{"formula": "Ag7Ir", "sg": "Fm-3m", "case": "external pressure of 9 GPa", "xc": "LDA (VWN)", "DOS within ~0.2 eV of EF [states/eV per atom]": 0.413}
{"formula": "Ti3Te", "sg": "Pm-3n", "xc": "WC", "DOS within ~0.2 eV of EF [states/eV per atom]": 1.533}